DFT results

| Formula | Symmetry | System | Theory | Remark | E_f [eV] |
|---|---|---|---|---|---|
| Pb4SnSe5 | C2/m | neutral Sn-on-Se antisite (site 2 of 3), 30-atom cell, from the pure elements | PBEsol | - | 2.5 |
| MgIrAl2 | #225 | neutral Ir antisite on the Al site, 32-atom supercell, referenced to the pure elements | PBE | - | 0.7 |
| MoSi4C5 | #156 | neutral C-site vacancy (site 5 of 5), 40-atom supercell, referenced to the pure elements | LAK | doubtful: it includes the strain energy of another functional's geometry | 0.6 |
| B2NP | #156 | neutral P antisite on the B site (4-fold site), 36-atom supercell, referenced to the pure elements | LAK | doubtful: it includes the strain energy of another functional's geometry | 6.2 |